DFT results

Crystal, Space group, System, Functional, Remark, Result
CdIn2SiO6, R-3, -, DFT (PBEsol), -, static dielectric constant κ 15.4
rhombohedral In3Al4P3As4, R3m, -, DFT (PBEsol), -, formation enthalpy -0.34 eV/atom
Sc2RuNi, P4/mmm, -, vdW-DF3-opt2, -, minimum optical phonon frequency ω_min at the Γ point (imaginary modes negative) 140.5 1/cm
tetragonal CaRhNiSi2, I-4m2, "+2.4% uniaxial strain along [110], other dimensions held", DFT (PBEsol), without LO-TO splitting, ω_max(Γ) 372 1/cm